DFT results

Crystal  Space group  System  Theory  Remark  Result
pristine (10-10)-oriented slab of wurtzite-phase ZnO  -  C atom (in CHO2; bonded to H and 2 O) of reacted HCOOH (split into CHO2 (on Zn) and H (on O)), adsorbed at an areal density of 0.75/nm²  PBEsol ΔSCF on r2SCAN+rVV10 geometries  not checked against measurements; other products may be lower; less sure, as electrons probably drifted into a level that the hole pulls down  EB(C 1s) − EB(C 1s of gaseous HCOOH, site bonded to H and 2 O) -2.19 eV
added gallium atom in amorphous SiO2 of low density  -  q = +1, mean over supercells  PBEsol on r2SCAN geometries  not checked against measurements; the glass is a bond-switching model  migration energy barrier to a distance of 10 Å, referenced to the lowest site 0.40 eV
clean NiAl(110)  -  ordered monolayer of the phosphonic acid C8H19O3P (R-PO(OH)2 → RPO3* + H2, R = octyl)  optB88-vdW on rev-vdW-DF2 geometries  this kind of calculation missed its lab check; at one density or more, the molecules pull a cation off the surface, and may etch it  energetically most favourable coverage on a per-molecule basis, of 3.46 and 4.33 3.46 molecules/nm²
amorphous GeSe network  -  reaction Ge-Se + H2O → Ge-OH + H-Se of one molecule with one Ge-Se bond, single site selected for low ETS, d(Ge–Se) = 2.43 Å, θ(Ge–Se–Ge) = 94°, attacked Ge bonded to 2 Se + 2 Ge, leaving Se to 2 Ge  r2SCAN on r2SCAN+rVV10 geometries  barely checked against measurements; a learned potential made the glass; probably about 0.2 eV too low, to judge by coupled cluster on molecules; the highest of 2 saddles  saddle-point energy (isolated molecule + pristine glass taken as zero) 0.64 eV; activation energy Ea from the lowest-energy pre-reaction state at the bond 0.69 eV
beta-ZrF4 (100)  -  ligand transfer F* + SiCl4 → Cl* + SiFCl3, which hands Cl to a top Zr atom (originally bonded to 6 F; already with 2 Cl in place of as many F), lateral cell area of 1.54 nm²  r2SCAN+rVV10  not checked against measurements  reactant adsorption energy before reaction (negative means binding) -0.56 eV; energy change from the separated reactants to the products as adsorbed, desorption not included 0.21 eV
H_Mo defect 2.4 Å beneath the Si-terminated hexagonal MoSi2(10-11) surface  -  H at the vacancy edge, cost of creating the vacancy included  r2SCAN+rVV10 on rescaled rev-vdW-DF2 geometries  the same calculation in rev-vdW-DF2 missed its lab check on pure metals  E_sub(H_Mo), references ½ H2 gas and solid Mo 3.19 eV; segregation energy ΔE_seg referenced to a like site 4.6 Å beneath the surface (negative values favour this site) -0.53 eV
BN  No. 216  B(N) defect, charge +3, spin 1/2, about C1 symmetry, nucleus: N with 4 B at 1.48 to 1.58 Å, 2.69 Å from the atom with the most spin  r2SCAN on HSE06 geometries  this charge is never the stable one; in a test radical the isotropic part was over 25% off the all-electron value  ¹⁴N isotropic hyperfine coupling constant 5.73 MHz; ¹⁴N dipolar HFCC A_dip (A∥ = A_iso + 2A_dip) 2.22 MHz
adsorbed SiH2I on Si-terminated TaSi2(10-12) carrying 6.5 pre-adsorbed I per nm²  -  simulation cell of 1.53 nm² in the surface plane  rev-vdW-DF2  the surface itself rearranges; the layer rearranges into a higher form than its reference, and a lower one may exist; the search may have missed a lower arrangement of the layer  Bader net charge Q_ads -0.13 e; work-function difference between the surface with and without the adsorbate -0.09 eV; wavenumber of the stiffest harmonic adsorbate mode 2182 1/cm
monoclinic HfO2  P21/c  N on O's site next to N on O's site, on the O site with 3 Hf neighbours at a mean 2.08 Å and the O site with 3 Hf neighbours at a mean 2.08 Å, net spin 1 μB at charge +1 and 0 μB at charge 0  r²SCAN  it has rearranged away from the named sites; one charge is never the lowest (negative U); the host also self-traps holes; such values missed their lab check  PL FWHM (0 K, hole capture, initial charge 0) 0.51 eV
adsorbate-free Al(111) surface  -  ordered monolayer of the thiol C11H24S (R-SH → RS* + ½ H2, R = undecyl), 4.15 molecules/nm², 2 per cell  r2SCAN+rVV10 on rev-vdW-DF2 geometries  not checked against measurements; a thicker slab binds a little more weakly  energy change per molecule on reaction of the gas with the uncoated surface (negative if energy is released) -2.00 eV
(101) surface of α-cristobalite SiO2 with a single-silanol density of 4.9 nm⁻²  -  C atom (in C4H12NO3Si; bonded to 3 H and C; C-C 1.51 Å) of the adsorbed product of the step O-SiH2(NEt2)* + O3 → O-SiH2(NEtCHMe-OOOH)* (earlier: SiH2(NEt2)2 binds at O-H and loses NEt2 as HNEt2), adsorbed at an areal density of 0.61/nm²  r2SCAN on r2SCAN+rVV10 geometries  the product may have lower forms  atoms-in-molecules (AIM) charge on C in the ground state 0.02 e; C Bader charge (core-hole state, incl. hole charge) -1.10 e; increase in the adsorbate's Bader electron population with the core hole (an overestimate of the charge transfer) 0.06
the reaction (CH3)3CNH2* → CH3C(CH2)(CH3)NH2* + H* on Ru(0001) precovered with 2.5 acac per nm²  -  1.59 nm² cell, acac: acetylacetonate  harmonic transition-state theory on RPBE//rev-vdW-DF2  any barrier to entering the layer is left out; may be too fast, as any rise to the separated fragments isn't counted  log10 of the reactive sticking probability at 300 °C, assuming no blocking by the layer -16.4
V_N + 2F defect close to the interface of Si3N4 on the polar faces of GaN  -  in the GaN, 1.4 Å away from interface 1 with Si3N4, gallium face (0001)  HISS  one site in one model; the defect moves or rebonds away from this site; not checked against measurements  ΔE(passivation) with F2 molecules as the source or sink of atoms, for εF at midgap in GaN (negative values exothermic) -7.70 eV; passivation reaction energy (negative if exothermic) from 2 HF, releasing H2 (Fermi level at mid-gap of GaN) -1.62 eV
4H-SiC  -  defect pair of a vanadium-for-Si substitution and the C self-interstitial, 4H polytype, charge 0, spin 1/2, on the quasi-cubic site of Si, about Cs symmetry, nucleus: C with 1 C at 1.34 Å, 1 Si at 1.75 Å and 1 V at 1.87 Å, part of the defect, 1.87 Å from the atom with the most spin  r2SCAN on HSE06 geometries  in a test radical the isotropic part was over 25% off the all-electron value  ¹³C Fermi contact term a 28.1 MHz; ¹³C anisotropic hyperfine parameter b (A∥ = a + 2b) 18.3 MHz
Ge dangling-bond defect of the Ge_2O≡Ge type near the interface of Al2O3 on Ge(001)  -  0.3 Å into the Ge from interface 2, the lower (001) face of Ge against Al2O3, total charge 0, reaction: Ge-H + HF → Ge-F + H2  HSE06  one path at one site in one model; not checked against measurements  energy of the activated complex (ref. charge-neutral passivated site alone and free HF) 1.74 eV; total-energy change from separated reactants to separated products 0.18 eV
HI dissociation (HI* → H* + I*) on Ni/Si-terminated NiSi(111) carrying 6.0 preadsorbed I per square nanometre  -  simulation cell of 1.16 nm² in the surface plane  rev-vdW-DF2  this method missed its lab check on clean surfaces' barriers; the clean surface was searched harder than the layer; the clean surface's value is doubtful  change in transition-state energy from the clean surface, with both energies relative to the gas 0.77 eV
amorphous In-Ga-Zn oxide (In:Ga:Zn = 1:2:1)  -  hydroxyl's O at interstitial H (charge +1)  LAK on r2SCAN geometries  such values missed their lab check; a learned potential made the glass; some sites include a lasting rearrangement of the glass  mean abs(C_Q) of ¹⁷O over 32 sites 6.15 MHz; smallest magnitude of C_Q = e²qQ/h for ¹⁷O among 32 sites 4.68 MHz; largest absolute ¹⁷O NQCC (C_Q) of 32 oxygen sites 7.61 MHz; 1σ variation over 32 sites in the unsigned ¹⁷O NMR quadrupolar coupling C_Q 0.84 MHz; size of the quadrupole coupling C_Q of ¹⁷O, mean over the 8 sites where it's bonded to 2 Ga 6.65 MHz; mean abs(C_Q) of ¹⁷O bonded to 1 Ga and 1 Zn (5 sites) 6.00 MHz
chd* → cyclo[CH2CHCHCHCHCH]* + H* on the (110) facet of Mo precovered with 5.3 Br per square nanometre  -  1.12 nm² cell, chd: 1,3-cyclohexadiene  RPBE//rev-vdW-DF2  the layer rearranges into a higher form than its reference, and a lower one may exist; the reactant is unbound in this method, so this means little  activation energy (Ea) relative to the adsorbed reactant state 0.29 eV
the gas-phase silylation Ta((CH3)3CN)(N(CH3)2)3 + SiHCl3 → Ta((CH3)3CN)(N(CH3)2)2(SiCl3) + HN(CH3)2  -  -  PW6B95-D3(BJ)//ωB97X-D3(BJ)  not checked against measurements; one step's saddle wasn't found in DFT  TS enthalpy at 298 K relative to separated reactants (singlet pathway, step 1 of 2) 54.7 kJ mol⁻¹
loss of the acetylacetonate ligand from Al(acac)I2* giving AlI2* + acac* on Al-terminated Ni2Al3(10-11)  -  acac: acetylacetonate  RPBE//rev-vdW-DF2  this method puts whole depositions too far uphill  reaction energy at infinite separation of the adsorbed species -0.21 eV
GaAs  -  (As(Ga)–Te(As)) defect complex, charge 0, spin 1/2, about C3v symmetry, nucleus: Ga with 4 As at 2.45 to 2.46 Å, 8.11 Å from the atom with the most spin, mean of 6 alike  PBEsol on HSE06 geometries  -  N↑ − N↓ in the atom's Voronoi cell 0.007 electrons
amorphous oxide with a metal composition of In:Ga:Zn = 1:4:1  -  Ga atom (bonded to 5 O; to 6 O without the defect; 2.34 Å from the defect) at an O vacancy (charge +2; the missing O was bonded to 3 Ga; nearest metals Ga at 1.6 Å, Ga at 2.3 Å, Ga at 3.0 Å, Ga at 3.2 Å and Ga at 3.3 Å)  r²SCAN  such values missed their lab check; a learned potential made the glass; includes a lasting rearrangement of the glass  ⁷¹Ga quadrupole coupling C_Q (eQV_zz/h) 7.0 MHz; quadrupolar asymmetry 0.71
Si3Ge (P-4m2) with In on 0.521% of the Si sites (1.9×10²⁰ cm⁻³)  -  ordered alloy, periodic array of neutral dopants, site beside 2 Si and 2 Ge, at the undoped r2SCAN lattice, site symmetry mm2, no spin-orbit coupling  r²SCAN  the same calculation in HSE06 missed its lab check; another form is close in energy, and other methods may prefer it  calculated change in the gap between the host-like VBM and CBM on doping -0.059 eV
Ga dangling bond back-bonded to three As atoms near the Al2O3/In0.5Ga0.5As(110) interface  -  1.2 Å into the In0.5Ga0.5As from interface 1, the upper (110) face of In0.5Ga0.5As against Al2O3, total charge 0, reaction: Ga-H → bare Ga + H on a nearby anion  HISS  one path at one site in one model; not checked against measurements  forward reaction barrier 2.83 eV; reverse reaction barrier 1.04 eV; energy of the final state relative to the initial state 1.78 eV